* Ag8 O27 Ru8 [Pm, no. 6]: r2SCAN meta-GGA magnetic moment per atom 0.03 Bohr magnetons per atom